Within r²SCAN, the Ti-Ni-Rh-In compound TiNiRhIn in #119 is found to have a mean Bader charge (Ti) of 1.42 e, a mean Bader charge (Ni) of -0.51 e, a mean Bader charge (Rh) of -1.15 e and a mean Bader charge (In) of 0.24 e. Within r²SCAN, CrN in P63/mmc is found to have a mean Bader charge (Cr) of 1.50 e and a mean Bader charge (N) of -1.50 e. Ca8Bi5I in I-4 was studied in r2SCAN+rVV10, where its mean Bader charge (Ca) equals 1.38 e, its mean Bader charge (Bi) equals -2.01 e and its mean Bader charge (I) equals -0.96 e. Within r²SCAN, the Ba-Pt-Sn compound BaPt5Sn3 in #63 is found to have a mean Bader charge (Ba) of 1.38 e, a mean Bader charge (Pt) of -0.78 e and a mean Bader charge (Sn) of 0.84 e. strontium cerium zinc nitride (SrCe2ZnN4) in #63 was studied in r²SCAN, where its mean Bader charge (Sr) equals 1.51 e, its mean Bader charge (Ce) equals 2.00 e, its mean Bader charge (Zn) equals 0.91 e and its mean Bader charge (N) equals -1.61 e. rubidium thallium cadmium iodide (RbTlCdI4) in #11 was studied in r2SCAN+rVV10, where its mean Bader charge (Rb) equals 0.83 e, its mean Bader charge (Tl) equals 0.64 e, its mean Bader charge (Cd) equals 0.79 e and its mean Bader charge (I) equals -0.57 e. Within r²SCAN, the Zr-Ir-Al compound Zr6IrAl2 in #189 is found to have a mean Bader charge (Zr) of 0.93 e, a mean Bader charge (Ir) of -2.59 e and a mean Bader charge (Al) of -1.51 e. La7Bi3N2 in I4/mmm was studied in r2SCAN+rVV10, where its mean Bader charge (La) equals 1.27 e, its mean Bader charge (Bi) equals -1.76 e and its mean Bader charge (N) equals -1.81 e. Ca3CuIn3Ge2 in P-62m was studied in r²SCAN, where its mean Bader charge (Ca) equals 1.36 e, its mean Bader charge (Cu) equals -0.72 e, its mean Bader charge (In) equals -0.18 e and its mean Bader charge (Ge) equals -1.41 e. Within r²SCAN, calcium tantalum sulfide (CaTa3S6) in #193 is found to have a mean Bader charge (Ca) of 1.54 e, a mean Bader charge (Ta) of 1.71 e and a mean Bader charge (S) of -1.11 e. Within r2SCAN+rVV10, Cs3PrEr2Te6 in C2/m is found to have a mean Bader charge (Cs) of 0.75 e, a mean Bader charge (Pr) of 1.79 e, a mean Bader charge (Er) of 1.81 e and a mean Bader charge (Te) of -1.28 e. Heusler Ru2NbAl was studied in r²SCAN, where its mean Bader charge (Ru) equals -1.58 e, its mean Bader charge (Nb) equals 1.36 e and its mean Bader charge (Al) equals 1.80 e. Within r²SCAN, LiYCuIn in F-43m is found to have a mean Bader charge (Li) of 0.83 e, a mean Bader charge (Y) of 1.46 e, a mean Bader charge (Cu) of -1.14 e and a mean Bader charge (In) of -1.15 e. the Ca-Mg-In compound Ca4MgIn in #12 was studied in r²SCAN, where its mean Bader charge (Ca) equals 1.13 e, its mean Bader charge (Mg) equals -2.01 e and its mean Bader charge (In) equals -2.50 e. potassium chromium plutonium selenide (K3CrPu2Se6) in #12 was studied in r2SCAN+rVV10, where its mean Bader charge (K) equals 0.79 e, its mean Bader charge (Cr) equals 1.30 e, its mean Bader charge (Pu) equals 1.72 e and its mean Bader charge (Se) equals -1.19 e. the Mg-Pd compound Mg5Pd3 in #189 was studied in r²SCAN, where its mean Bader charge (Mg) equals 1.49 e and its mean Bader charge (Pd) equals -2.48 e. lanthanum manganese americium oxide (LaMn4Am3O12) in #6 was studied in r2SCAN+U, where its mean Bader charge (La) equals 2.15 e, its mean Bader charge (Mn) equals 1.79 e, its mean Bader charge (Am) equals 2.10 e and its mean Bader charge (O) equals -1.30 e. Within r2SCAN+U+rVV10, CH10Cl3MnNO2 in P21/c is found to have a mean Bader charge (N) of -1.13 e, a mean Bader charge (H) of 0.41 e, a mean Bader charge (Mn) of 1.51 e, a mean Bader charge (C) of 0.28 e, a mean Bader charge (O) of -1.26 e and a mean Bader charge (Cl) of -0.76 e. Within r2SCAN+U, α-Sr2VO4 is found to have a mean Bader charge (Sr) of 1.59 e, a mean Bader charge (V) of 2.19 e and a mean Bader charge (O) of -1.34 e. the Sc-Pt compound Sc3Pt5 in #65 was studied in r²SCAN, where its mean Bader charge (Sc) equals 1.69 e and its mean Bader charge (Pt) equals -1.01 e. barium gold fluoride (BaAuF4) in #140 was studied in r²SCAN, where its mean Bader charge (Ba) equals 1.75 e, its mean Bader charge (Au) equals 1.16 e and its mean Bader charge (F) equals -0.73 e. Cu3HfTe4 in P-43m was studied in r2SCAN+rVV10, where its mean Bader charge (Cu) equals 0.10 e, its mean Bader charge (Hf) equals 1.70 e and its mean Bader charge (Te) equals -0.50 e. C22H28N2O2S2 in C2 was studied in r2SCAN+rVV10, where its mean Bader charge (C) equals 0.15 e, its mean Bader charge (H) equals 0.04 e, its mean Bader charge (O) equals -1.11 e, its mean Bader charge (N) equals -1.06 e and its mean Bader charge (S) equals -0.06 e. Within r²SCAN, erbium cobalt carbide (ErCoC2) in #38 is found to have a mean Bader charge (Er) of 1.82 e, a mean Bader charge (Co) of 0.13 e and a mean Bader charge (C) of -0.97 e. Within r2SCAN+rVV10, BaAt2 in #189 is found to have a mean Bader charge (Ba) of 1.47 e and a mean Bader charge (At) of -0.74 e. Ni2W(CN)8 in #140 was studied in r²SCAN, where its mean Bader charge (Ni) equals 1.16 e, its mean Bader charge (W) equals 2.11 e, its mean Bader charge (C) equals 0.84 e and its mean Bader charge (N) equals -1.39 e. Within r²SCAN, the Pd-Au-Al compound Pd6AuAl2 in #12 is found to have a mean Bader charge (Pd) of -0.50 e, a mean Bader charge (Au) of -0.53 e and a mean Bader charge (Al) of 1.77 e. VSeCl in #12 was studied in r2SCAN+rVV10, where its mean Bader charge (V) equals 1.45 e, its mean Bader charge (Se) equals -0.78 e and its mean Bader charge (Cl) equals -0.67 e. ordered Ge0.5Si0.5O2 in #82 was studied in r²SCAN, where its mean Bader charge (Ge) equals 2.60 e, its mean Bader charge (Si) equals 3.34 e and its mean Bader charge (O) equals -1.49 e. Within r2SCAN+U, LiCrBO3 in P-1 is found to have a mean Bader charge (Li) of 0.90 e, a mean Bader charge (Cr) of 1.47 e, a mean Bader charge (B) of 2.42 e and a mean Bader charge (O) of -1.60 e. Within r²SCAN, Sc4SnSbN2 in #187 is found to have a mean Bader charge (Sc) of 1.58 e, a mean Bader charge (Sn) of -1.14 e, a mean Bader charge (Sb) of -1.09 e and a mean Bader charge (N) of -2.05 e. Within r²SCAN, scandium nickel phosphide (Sc3Ni20P6) in #225 is found to have a mean Bader charge (Sc) of 1.63 e, a mean Bader charge (Ni) of -0.10 e and a mean Bader charge (P) of -0.48 e.